{"formula": "LiCuClBr", "sg": "Pm, monoclinic", "case": "1:1 superlattice", "xc": "DFT-PBEsol", "mean bond length at the Cu site for 4-fold coordination [angstrom]": 2.372, "mean bond length at the Li site for 4-fold coordination [angstrom]": 2.413}